Computed values

Compound & Symmetry & System & Functional & Computed band gap [eV] \\
\hline
NaHg$_2$GaTe$_4$ & I$\bar{4}$2m, no. 121 & using the AgHg$_2$GaTe$_4$ cell parameters & revM06 & 2.45 \\
CsAsF$_4$ & C2, no. 5 & - & HSE06 & 6.19 \\